| formula | symmetry | method | average distance d_avg from Li to the 2 nearest atoms [Å] |
|---|---|---|---|
| CsLi2AuS2 | C2/m | GGA-PBE | 2.301 |